- amorphous oxide with a metal composition of In:Ga:Zn = 3:1:2, In atom (bonded to 6 O at 2.05 to 2.39 Å), quenched structure 3, no defects: r2SCAN meta-GGA (remark: such values missed their lab check, which had only other elements; a learned potential made the glass) nuclear quadrupole interaction constant C_Q(¹¹⁵In) -279 MHz, EFG asymmetry parameter η 0.37
- Ge(OH)3-OGe(OH)3 (GeO2 cluster model) + H2O at TS1 of aqueous Ge-O bond cleavage, 3 further explicit waters, in pure water, associative path; at this point: Ge-O forms: B3LYP-D4/C-PCM internuclear distance of the scissile Ge–O bond to the leaving group 1.788 Å, magnitude of the imaginary frequency ν‡ 55 cm-1, Ge···O distance for the bond being formed 2.339 Å, attack angle relative to the bond to the leaving group 83 °
- P42/nmc tetragonal HfO2, Al on 6.25% of cation sites, compensating O vacancies on 1.56% of O sites, stress-free, Hf30Al2O63 SQS supercell, one configuration: r2SCAN meta-GGA (remark: not checked against measurements; the tetragonal cell is distorted, and is tetragonal only on average) smallest pseudocubic lattice constant 5.060 Å, intermediate edge length of the pseudocubic cell 5.061 Å, max(apc, bpc, cpc) 5.184 Å
- gaseous CrO2H(OiPr), name: hydrido(isopropoxo)dioxochromium: ωB97M-V without VV10//ωB97X-D3(BJ) μ 3.89 D
- V⁺ + NH2⁻ ion-pair channel in electron collisions with gas-phase V(NH2): PBE0-D3(BJ)//ωB97X-D3(BJ) (remark: not checked against measurements) 0 K thermochemical threshold energy 9.61 eV
- gas-phase DEA channel InF3(py) + e⁻ → InF3⁻ + py, py: pyridine: r²SCAN-D4//ωB97X-D3(BJ) (remark: not checked against measurements) 0 K thermochemical threshold energy -0.95 eV
- hydroxylated MgO(111), with 13.1 bridging OH per nm², C atom (in C3H9Si; bonded to 3 H and Si; one of 3 alike) of the adsorbed product of the step O-H* + SiMe3(NMe2) → O-SiMe3* + HNMe2, coverage 1.09 per nm²: HSE06 ΔSCF on r²SCAN+rVV10 geometries (remark: not checked against measurements; the product may have lower forms) C 1s CLS (reference: C bonded to 3 H and 1 Si in gaseous TMSDMA) -1.75 eV
- W substituting for Ni at the Σ5 (310)[001] symmetric tilt grain boundary in CsCl-type NiAl, 1.29 solute atoms per nm²: r2SCAN meta-GGA minimum W-Al distance 2.63 Å, minimum W-Ni distance 2.74 Å, change in grain boundary normal expansion with respect to the clean boundary 0.08 Å
- gaseous SiCl3, name: silicon trichloride: B2GP-PLYP-D3(BJ)//ωB97X-D3(BJ) IP_ad 7.83 eV, EA (adiabatic) 2.85 eV
- single rhodium adatom on the clean (001) face of tetragonal W2N isostructural with β-Mo2N: rev-vdW-DF2 (remark: the surface is metastable, as it has a lower form) dTS(ad–N), shortest, lowest-barrier hop 1.98 Å, elevation above the unadsorbed surface's outermost atom at the activated state of the easiest hop 1.51 Å, net Bader charge at the saddle point of the lowest-energy hopping path -0.30 e, absolute Hirshfeld spin moment of the adatom at the saddle point of the easiest hop 0.00 μB
- nitrogen substituting for oxygen in amorphous InGaZnO4 generated with a cooling rate of 270 K/ps, oxygen site, original nearest neighbors: Ga 1.82 Å, In 2.13 Å, In 2.18 Å: HSE06 hybrid DFT (remark: a learned potential made the glass; not checked against measurements, and a related check on crystals missed; the RPA puts such levels lower in energy; one site in one model) transition level ε(+/-) measured down from the CBM 0.70 eV
- ε-HfH2 (space group I4/mmm), structure optimized with r2SCAN: r²SCAN + Boltzmann transport with a constant mean free path (remark: this method missed its lab check; the bands' parts of the mean Hall coefficient nearly cancel, so unequal scattering could change even its sign) ordinary low-field Hall coefficient RH for B ∥ a at 295 K (negative for electrons) -1.64 ×10⁻¹⁰ m³/C, initial slope dρ_H/dB of the ordinary Hall resistivity at 295 K for B ∥ c (negative if electron-like) -8.45 ×10⁻¹⁰ m³/C, ordinary RH at 295 K (low-field limit, directional average, negative if electron-like) -3.91 ×10⁻¹⁰ m³/C
- added Rh atom in a-Ti35Al15N50, seeded in the largest open-volume sites and relaxed, site-averaged: r2SCAN meta-GGA (remark: a learned potential made the glass) q_Bader(Rh) at the lowest-barrier saddle point -0.67 e, Bader volume of Rh at the transition state of the easiest hop 20.4 Å³, local magnetic moment of Rh at the transition state of the lowest-barrier jump 0.0 μB, first-neighbor distance of Rh at the saddle of the hop with the lowest activation energy 2.12 Å
- Si dangling orbital (•Si≡Ge2O) in the near-interface region of HfO2/SiO2 on (001)-oriented Si0.75Ge0.25 strained to the Si lattice, 0.4 Å into Si0.75Ge0.25 from interface 4, the lower-side (001) Si0.75Ge0.25–SiO2 interface: HSE06 hybrid DFT (remark: one site in one model; shallow levels aren't counted) most stable defect charge state with the Fermi energy at the valence-band maximum of Si0.75Ge0.25 0.00 e, q(EF = E_CBM), Si0.75Ge0.25 -1 e
- amorphous In-Ga-Zn oxide (In:Ga:Zn = 1:2:1), O atom (of a hydroxyl; neighbours Ga at 1.88 Å (which has 4 O), Ga at 2.04 Å (5 O); H at 0.966 Å; 0.97 Å from the defect) at interstitial H (charge -1; as a hydroxyl; nearest metals Ga at 2.5 Å, Ga at 2.6 Å, Ga at 2.9 Å, Ga at 3.0 Å and Zn at 3.2 Å): r2SCAN meta-GGA (remark: such values missed their lab check; a learned potential made the glass; metals trap two of the electrons, and in HSE06 such forms are almost never as stable as charge +1; the sign means little, as η is near 1) ¹⁷O C_Q 7.67 MHz, EFG asymmetry parameter η 0.86
- Ru(0001), with a quarter layer of O in hcp hollows (2×2), surface Ru atom (bonded to 9 Ru, and to C of the adsorbate; 1.2 Å below the adsorbate-free surface's top heavy atom) beside the adsorbed product of the step Pt(MeCp)Me3 → C9H15Pt* + H* (Pt(MeCp)Me3 dissociates at a C-H bond of the ring's methyl), coverage 0.99 per nm²: PBEsol ΔSCF on r²SCAN+rVV10 geometries (remark: its lab check passed, but had no case like this; the product may have lower forms) Fermi-referenced Ru 3d5/2 XPS binding energy calibrated to a single measured peak 279.61 eV, Ru 3d5/2 CLS relative to the substrate component -0.38 eV
- Si2N2O (space group Cmc21), Ti on Si's site, charge -1, spin 1/2, about C1 symmetry, nucleus: Si with 1 O at 1.64 Å and 3 N at 1.67 to 1.75 Å, 2.99 Å from the atom with the most spin: DD-PBE0 on HSE06 geometries (remark: the isotropic part lacks core polarization) ²⁹Si isotropic hyperfine coupling constant -18.3 MHz, ²⁹Si dipolar hyperfine coupling T (A∥ = a_iso + 2T) -0.96 MHz
- m-ZrO2, V_O–V_Zr center, charge -1, spin 1/2, on the O site with 3 Zr at a mean 2.09 Å, about C1 symmetry, nucleus: Zr with 7 O at 2.05 to 2.27 Å, 4.63 Å from the atom with the most spin: HSE06 hybrid DFT (remark: this charge is never the stable one) ⁹¹Zr nuclear quadrupole coupling constant (NQCC) -24.2 MHz, EFG asymmetry parameter η 0.24, spin-up minus spin-down electron count in the atom's Voronoi cell 0.002 electrons, d-orbital spin population in the atom's PAW sphere 0.001 electrons
- O vacancy in monoclinic HfO2(010) stack with TiN(001) electrodes and 7.5 extra O per nm², site in the monoclinic-phase HfO2 film with 3 Hf bonds, 10.0 Å from the electrode's outermost plane at interface 1, 9.4×10¹³ cm⁻²: HSE06 hybrid DFT (remark: one site in one model; another charge is nearly as low) defect charge state in electronic equilibrium with the electrode 1 e, number of electrons the electrode gains from the defect, from Bader analysis 0.37, shortest distance across the vacancy, Hf-Hf 3.46 Å
- near-interface Si dangling bond with one Si–Si and two Si–O back bonds in a stack of SiO2 on Si0.75Ge0.25(110) coherently strained to Si, 1.4 Å into the amorphous SiO2 from interface 1, total charge 0, reaction: Si• + H2 → Si-H + H: r²SCAN+rVV10 (remark: one path at one site in one model; the released atom ends up bonded, not free; the same calculation in HSE06 missed its lab check) initial-state energy on the reaction path, measured from the bare neutral dangling bond and isolated H2 -0.01 eV, ETS − E(DB⁰) − E(H2, gas) 0.84 eV, ΔEFS vs. DB⁰ + H2(g) 0.01 eV, reaction energy from isolated reactants to isolated products 0.83 eV
- diamond cubic Si, Ga_Si–V_Si center, charge 0, spin 1/2, about Cs symmetry, nucleus: Si with 4 Si at 2.35 to 2.36 Å, 3.83 Å from the atom with the most spin, mean of 2 alike: r²SCAN on HSE06 geometries (remark: the isotropic part lacks core polarization) ²⁹Si isotropic hyperfine coupling constant -30.0 MHz, ²⁹Si dipolar hyperfine coupling T (A∥ = a_iso + 2T) -4.77 MHz
- α-quartz GeO2, diffusion of interstitial N, path: the lowest for long-range travel, charge -1: r2SCAN meta-GGA (remark: a rival form or path lies close; not checked against measurements) migration volume (positive if pressure raises the barrier) -8.7 Å³, slope of migration energy vs. tensile biaxial strain in the (001) plane 50 meV/%, min. dE_m/dε over orientations (uniaxial stress ∥ [100], tensile ε > 0) 0 meV/%, maximum strain derivative of the migration barrier over orientations, uniaxial stress along [100] (tensile strain positive) 33 meV/%
- NiSi2 (space group Fm-3m), slip by 1/2[110] on (001), between atomic planes 1.35 Å apart: PBEsol on r²SCAN geometries (remark: not checked against measurements) unstable stacking-fault energy, relaxed only along the normal 1925 mJ/m²
- WO2Cl2* + Si* -> WO2Cl* + SiCl* on W (110): rev-vdW-DF2 (remark: this method missed its lab check; a pose with a barely broken bond is lower) reaction barrier referenced to the separately adsorbed reactants 0.58 eV
- gas-phase reaction SiH2Cl2 + HF → SiH2FCl + HCl: CCSD(T)//PBE0-D3(BJ) (remark: not checked against measurements; the barrier from the reactants' complex may be much higher) enthalpy of activation at 298 K (one step, relative to separated reactants) 110.9 kJ mol⁻¹
- NiAs-type RhBi, structure optimized with r2SCAN: HSE06 hybrid DFT (remark: the lattice has imaginary phonons at 295 K in one or more functionals) Sharvin conductance per unit area through the (0001) plane 0.679 ×10¹⁵ S/m², Sharvin conductance per unit area through the (10-10) plane 0.850 ×10¹⁵ S/m², Sharvin conductance per unit area through the (11-20) plane 0.834 ×10¹⁵ S/m², Sharvin conductance per unit area through the (10-11) plane 0.774 ×10¹⁵ S/m²
- SiH3I adsorbed on Si-terminated NbSi2(10-12): rev-vdW-DF2 (remark: this method missed its lab check on binding energies; some starts fell apart, so it may be short-lived) ΔG of adsorption at 200 °C and a pressure of 10 Pa, harmonic adsorbate model 0.65 eV, ΔG of adsorption at 300 °C and a pressure of 10 Pa, harmonic adsorbate model 0.88 eV, ΔG of adsorption at 400 °C and a pressure of 10 Pa, harmonic adsorbate model 1.10 eV
- cation-terminated In0.5Ga0.5As(001)/Al2O3 heterostructure, O atom (bonded to 3 Al at 1.80 to 2.04 Å and 1 In at 2.15 Å; 4.6 Å from the defect's centre; 1.4 Å into the amorphous Al2O3 from the interface) at an O vacancy (charge +2; 4.5 Å into the amorphous Al2O3 from the interface) in a stack: r²SCAN ΔSCF on HSE06 geometries (remark: atoms' shifts narrowly missed their lab check; one small model of the interface; the alloy is an ordered stand-in) O 1s BE shift (reference: mean peak position inside the amorphous Al2O3, defect absent) 0.73 eV
- clean α-Al2O3(0001), surface Al atom (bonded to 3 O, and to Cl of the adsorbate; 0.3 Å above the adsorbate-free surface's top heavy atom) beside reacted SiCl4 (split into Cl3Si (on Al and O) and Cl (on Al)), adsorbate coverage of 0.73 per nm²: PBEsol ΔSCF on r²SCAN+rVV10 geometries (remark: its lab check passed, but had no case like this; other products may be lower) Al 2p3/2 CLS relative to the substrate component 0.30 eV
- diamond (C), Rh_C defect, +1 charge state, 1 × 10²⁰ defects per cm³, excluding phonon scattering by free carriers: r²SCAN + T-matrix and Boltzmann transport (remark: this method missed its lab check on dopants that give free carriers) decrease in the lattice contribution to the thermal conductivity at 300 K 77 %, increase in inverse thermal conductivity at 300 K 1.4 m K/kW
- isolated Zn⁰–Lu⁰ atom pair, ΔE = E_pair − ΣE_atom, lowest electronic state identified: scalar-relativistic Hartree-Fock (remark: not checked against measurements) interaction energy at a separation of 2.4 Å 1.132 eV, interaction energy at a separation of 2.6 Å 0.454 eV, interaction energy at a separation of 2.8 Å 0.118 eV
- amorphous oxide with a metal composition of In:Ga:Zn = 1:1:2, Zn atom (neighbours O at 1.90, 2.03 and 2.03 Å; H at 1.68 Å; nearest metal In at 2.84 Å; 1.68 Å from the defect) at interstitial H (charge -1; as H on metal; nearest metals Zn at 1.7 Å, In at 2.0 Å, Zn at 2.5 Å, Ga at 3.1 Å and Zn at 3.1 Å): r2SCAN meta-GGA (remark: not checked against measurements; a learned potential made the glass; usually not the lowest form at this charge; without the cell's charged background, about 0.2 eV higher per unit of positive charge; with the core hole its sign may differ) Zn 1s XPS binding energy shift (initial-state approximation) referenced to the mean of all Zn sites in the defect-free film 0.18 eV, initial-state Zn 1s core-level binding energy shift relative to the same atom in the defect-free structure -0.10 eV